Calculated properties

Q: What does HSE06 at r²SCAN's lattice give for B on Si's site next to a vacancy of N in β-Si3N4 in P63/m (charge 0, Cs symmetry)?
A: The interatomic distance d_B–N from the defect B, averaged over 3 adjacent N atoms is 1.489 Å.